{"compound": "In-Ga-O in the amorphous phase (In:Ga at. ratio 1:1)", "system": "O atom (neighbours Ga at 1.92 Å (which has 4 O), In at 2.15 Å (5 O), In at 2.25 Å (6 O), In at 2.34 Å (6 O); 3.96 Å from the defect) at an O vacancy (charge +2; the missing O was bonded to 1 In and 2 Ga; nearest metals Ga at 2.1 Å, In at 2.3 Å, Ga at 2.4 Å, Ga at 3.0 Å and In at 3.5 Å), 1 eV broadening, energy scale calibrated to ZnO's measured peak", "method": "LAK with a full core hole on r2SCAN geometries", "remark": "not checked against measurements; a learned potential made the glass", "absolute height of the 1st of 3 peaks in the oxygen K-edge absorption spectrum [Mb]": 0.86, "maximum cross-section σ_max of O K-edge absorption peak 2 of 3 [Mb]": 0.84, "O K-edge XANES intensity at the top of peak 3 of 3 (as a cross section) [Mb]": 1.00}
{"compound": "a-InGaZnO (In:Ga:Zn = 4:1:1)", "system": "O atom (neighbours Ga at 1.82 Å (which has 4 O), In at 2.10 Å (4 O), In at 2.14 Å (5 O); 2.39 Å from the defect) at an O vacancy (charge 0; the missing O was bonded to 2 In and 1 Ga; nearest metals Ga at 1.6 Å, In at 1.8 Å, In at 2.5 Å, In at 3.3 Å and In at 3.5 Å), 1 eV broadening, energy scale calibrated to ZnO's measured peak", "method": "r2SCAN with a full core hole", "remark": "not checked against measurements; a learned potential made the glass", "absolute height of the 1st of 3 peaks in the oxygen K-edge absorption spectrum [Mb]": 1.17, "maximum cross-section σ_max of O K-edge absorption peak 2 of 3 [Mb]": 0.67, "O K-edge XANES intensity at the top of peak 3 of 3 (as a cross section) [Mb]": 0.46}